Calculated properties

Within r²SCAN+rVV10, atomic O adsorbed on bare 4H-SiC(11-20) (surface concentration 0.93E14 cm-2) (remark: a bond of the surface opens) is found to have a closest bonding distance of adsorbate O to surface Si of 1.74 angstrom. breakdown of SiH2(CH3)2 already adsorbed on ruthenium (0001) into SiH2CH3* and CH3* was studied in harmonic transition-state theory on optB88-vdW//rev-vdW-DF2 (remark: the same calculation in rev-vdW-DF2 missed its lab check on barriers; a bond is so stretched that an adsorbate may be little more than its pieces; it probably has a faster way to split; only an estimate, as no saddle converged; a reactant or product has no intact minimum), where its log10 of the backward rate constant in site⁻¹ s⁻¹ at 300 °C and unit coverages equals 4.8. Within DFT-r2SCAN, Pca2_1 ZrO2:Ce (6.25% of cation sites) with the dopants placed in successive adjacent cation planes perpendicular to the polar phase's c axis (unstrained Zr30Ce2O64 supercell) (remark: not checked against measurements) is found to have a tr(ε_∞)/3 of 5.16. Within DFT-PBEsol, Hf0.5Zr0.5O2 (polar orthorhombic Pca2₁) doped with Ga on 12.5% of the cation sublattice and charge-balanced by vacancies on 3.12% of O sites ((111)-oriented film, ε = +2% (biaxial), one Hf14Zr14Ga4O62 special quasirandom structure, monodomain, x1 along the long cell axis, x3 along P referenced to fluorite) (remark: not checked against measurements; the polar phase is strongly distorted) is found to have a piezoelectric coefficient e33 of -1.54 C/m2, a piezoelectric coefficient e31 of -1.75 C/m2, a piezoelectric coefficient e32 of -1.69 C/m2, a piezoelectric coefficient e15 of -0.21 C/m2 and a piezoelectric coefficient e24 of 0.90 C/m2. Within DFT-HSE06, N on O's site in ZrSiO4 (I41/amd) (in its lowest form at each charge) (remark: the supercell may bias an open shell's anisotropy; not checked against measurements) is found to have a ΔE_f (q = 0) at a hydrostatic volume change ΔV/V_0 = -1.5% of 57 meV, a ΔE_f (q = 0) at a hydrostatic volume change ΔV/V_0 = +1.5% of -55 meV, a change in defect formation energy at -2% biaxial strain in the (001) plane for charge state 0 of 94 meV, a change in defect formation energy at +2% biaxial strain in the (001) plane for charge state 0 of -72 meV, a strain-induced shift in formation energy for the lowest-energy defect orientation, uniaxial stress along [100], -1% strain, q = 0 of -3 meV and a strain-induced shift in formation energy for the lowest-energy defect orientation, uniaxial stress along [100], +1% strain, q = 0 of -42 meV. thermal TiAl ALD with the precursor TiI4 followed by the co-reactant Al(C2H5)3 on aluminum-terminated γ-phase TiAl(110) (doses: 10 Pa for 2 s then 100 Pa for 10 s, with 5 s purges) was studied in a mean-field microkinetic model on optB88-vdW//rev-vdW-DF2 (worse than guessing on published processes) (remark: this model missed its lab check; saturation is unsure, as dense layers rebuild the surface; growth, off the film's composition, with solid TiC favoured; the amount may depend on the film's assumed reach; the co-reactant alone keeps depositing its own metal), where its net Al deposition per ALD cycle at 300 °C equals 14 atoms/nm² and its net Ti deposition per ALD cycle at 300 °C equals 5.3 atoms/nm². Within HSE06 ΔSCF, an In atom (bonded to 4 O at 2.08 to 2.12 Å; 4.0 Å from the defect's centre; 0.8 Å into the amorphous Al2O3 from the interface) at an O vacancy with added H (charge +3; 2.2 Å into the amorphous In3GaZn2O8 from the interface) in a stack of amorphous Al2O3/amorphous In3GaZn2O8 heterostructure (remark: atoms' shifts narrowly missed their lab check; one small model of the interface; includes a wider rearrangement of the stack; atoms move off their sites; the passivant doesn't stay bonded at the defect) is found to have an In 3d BE shift vs. the same atom without the defect of 1.26 eV. Within r²SCAN+rVV10, GaEt3 adsorbed on hydroxylated rutile SnO2(110), with 4.7 terminal OH and 4.7 bridging OH per nm² (coverage 0.78 per nm², intact) (remark: the gap nearly closes, so it's sensitive to the cell and method; at best metastable, as a reacted form is lower in r2SCAN+rVV10) is found to have an energy cost of deforming the surface to its adsorbed geometry of 0.19 eV, a molecular deformation energy on adsorption of 0.21 eV, an interaction energy between the deformed adsorbate and the deformed surface of -1.43 eV and a nonlocal dispersion contribution to the adsorption energy of -0.53 eV. gaseous RuO2I (name: iododioxoruthenium) was studied in ωB97M-V//ωB97X-D3(BJ), where its ground-state multiplicity equals 2. Within ωB97M(2)//PBE0-D3(BJ), the gas-phase reaction B(nPr)3 → BH(nPr)2 + propene (remark: not checked against measurements) is found to have a reaction enthalpy at 298 K of 123.6 kJ/mol. Within RPBE//rev-vdW-DF2, CHCC_ad → CH_ad + C2_ad on O-precovered CoSi2(111) (Si-term., 8.1 O_ad/nm²) (cell cross-section 1.12 nm^2) (remark: the layer has a lower arrangement that the search missed; the barrier may be too high, as the path starts above the reactants' lowest state; the surface itself rearranges; counts from the reactant's rearranged layer; the top may be too high, as its layer is in a higher form than the reactant's; the search may have missed a lower arrangement of the layer; may include a further rebuilding of the surface) is found to have a transition-state energy relative to that on the clean surface, both referenced to the gas phase of -0.63 eV. The reaction Hf(NO3)4 → HfN4O12* (with its ring open) at a full inhibitor layer of acetic acid (bound by AcOH → C2H3O2* + ½ H2; 7.4 per nm²), less one molecule per cell, on clean (110) surface of tungsten (1.48 nm² surface unit cell, gas-phase pressure of 10 Pa) was studied in transition-state theory on r²SCAN+rVV10 (remark: not checked against measurements; a higher saddle may lie on the way; an unconfirmed saddle; the inhibitors move aside, over an unknown barrier; with estimated vibrations), where its base-10 logarithm of the reverse rate coefficient in s⁻¹ at 250 °C equals 1.7 and its log10 of the reactive sticking coefficient at 250 °C equals 0.0. A Si atom (bonded to 4 O at 1.60 to 1.68 Å; 3.3 Å into the amorphous SiO2 from the electrode's outer plane) in a stack of TiN(001)/a-SiO2/TiN(001) (+1.7 O/nm²) was studied in r²SCAN ΔSCF (remark: atoms' shifts narrowly missed their lab check; one small model of the interface; the oxide's binding energies are probably too high), where its binding energy of the silicon 2p core level from the Fermi energy, calibrated using one experimental line equals 104.09 eV. The etch step (*Si)SiH2F + H2O(g) → *SiH + SiH2F(OH)(g) (H2O breaking the last Si-Si back bond) on Si(111) surface with each topmost Si atom bonded to one H atom (supercell cross-section 1.15 nm²) was studied in r²SCAN+rVV10 (remark: not checked against measurements), where its adsorption energy ΔE_ads of the unreacted species (more negative = more strongly bound) equals -0.23 eV, its reaction energy from separated reactants to separated products equals -0.87 eV, its ΔE_rxn from isolated reactants to adsorbed products (before desorption) equals -1.06 eV and its desorption energy E_des of the volatile product equals 0.19 eV. Within DFT-PBEsol, HfO2:Ti (Pca2₁, Ti on 6.25% of cation sites) (zero external stress, one Hf30Ti2O64 SQS supercell, one domain, index 1 for the long axis and 3 for the polar axis, pointing along P relative to fluorite) (remark: not checked against measurements) is found to have a piezoelectric coefficient d33 of -2.0 pm/V, a piezoelectric coefficient d31 of -4.4 pm/V, a piezoelectric coefficient d32 of -2.1 pm/V, a piezoelectric coefficient d15 of -4.4 pm/V, a piezoelectric coefficient d24 of 7.9 pm/V and a clamped-film piezoelectric coefficient d33,f along c of -3.88 pm/V. Intact adsorbed AlMe2Cl on bare (010) surface of NiSi (space group Pnma, b < a and b < c) (areal coverage of 0.89 per square nanometer) was studied in r²SCAN on r²SCAN+rVV10 geometries (remark: the thin slab distorts; the surface is metastable, as it has a lower form; at best metastable, as a reacted form is lower), where its WF after adsorption equals 4.43 eV. Within r²SCAN on HSE06 geometries, the Fe_{Hf} defect in HfZrO4 (Pc, monoclinic) (polar orthorhombic phase, Hf and Zr in alternate (001) planes, charge +2, spin 2, about C1 symmetry, nucleus: O with 1 Fe at 1.83 Å and 2 Zr at 2.14 to 2.22 Å, 1.83 Å from the atom with the most spin) (remark: a lower, rearranged state exists; the ground state is unsure) is found to have a C_Q(¹⁷O) of -6.48 MHz and an integrated spin magnetization in the atom's Voronoi volume of 0.075 electrons. Mo(NH2)(OH)* → MoO(NH2)* + H* on the Mo/N-terminated β-Mo2N(001) surface was studied in harmonic transition-state theory on optB88-vdW//rev-vdW-DF2 (remark: the same calculation in rev-vdW-DF2 missed its lab check on barriers; the program warned about an electronic state), where its log10(k_1/s⁻¹), forward step, T = 200 °C equals 5.5, its log10(k_1/s⁻¹), forward step, T = 300 °C equals 6.8 and its log10(k_1/s⁻¹), forward step, T = 400 °C equals 7.8. Within ωB97M-V//PBE0-D3(BJ), the gas-phase reaction AlH3(PMe3) → AlH3 + PMe3 (remark: this method missed its lab check) is found to have a bond dissociation enthalpy, ΔH_298 of 105.4 kJ/mol, a ΔG (298 K, 1 bar) of 66 kJ/mol, a ΔG (500 K, 1 bar) of 37 kJ/mol and a ΔG (700 K, 1 bar) of 10 kJ/mol. the gas-phase ion-pair formation e⁻ + GaMe(tBu) → Ga(tBu)⁺ + CH3⁻ + e⁻ was studied in r²SCAN-D4//ωB97X-D3(BJ) (remark: not checked against measurements), where its thermodynamic threshold energy at 0 K equals 8.27 eV. An In atom (bonded to 6 O; 3.84 Å from the defect) at an O vacancy holding two H (charge 0; as two H on metals; the missing O was bonded to 2 In and 1 Ga; nearest metals Ga at 1.9 Å, In at 2.0 Å, In at 2.5 Å, Zn at 3.1 Å and Ga at 3.4 Å) in amorphous phase of InGaZnO4 (3 K/ps quench) was studied in DFT-r2SCAN (remark: not checked against measurements; a learned potential made the glass; with the core hole its sign may differ), where its initial-state In 1s binding energy relative to the average for indium in the defect-free film equals 0.30 eV and its initial-state contribution to the In 1s binding energy shift, referenced to the same atom with no defect present equals 0.05 eV. LaPdSb (P63/mmc, hexagonal) (r²SCAN geometry) was studied in DFT-PBEsol (remark: without dispersion, so weakly bound layers or chains may lie too far apart), where its mean Fermi velocity v_F equals 3.33 ×10⁵ m/s. The reaction Co* + 2 Cl* + TMEDA(g) → Co vacancy + CoCl2(TMEDA)(g) (TMEDA = tetramethylethylenediamine) at a top Co atom (originally bonded to 5 Cl) on CoCl2(10-14) surface (1.49 nm^2 surface supercell) was studied in ωB97M-V//r²SCAN+rVV10 (remark: not checked against measurements), where its ΔE_rxn per atom removed (overall reaction) equals 0.76 eV. Within rev-vdW-DF2//r²SCAN+rVV10, the reaction O-H* + APTES → O-Si(OEt)2(C3H8N)* + EtOH (APTES = (3-aminopropyl)triethoxysilane) on amorphous Al2O3 film surface with an areal OH density of 7.2/nm² (simulation cell cross-section 1.11 nm²) (remark: not checked against measurements; one patch of a glass that a learned potential made; the slab has a lower form) is found to have a final-state energy with products adsorbed, relative to reactants at infinite separation of -2.57 eV, a reaction energy from the separated reactants to the separated products of -1.60 eV, a reaction energy from the separated reactants to the separated products, with the surface annealed of -1.84 eV and an energy required to desorb the gaseous product of 0.97 eV.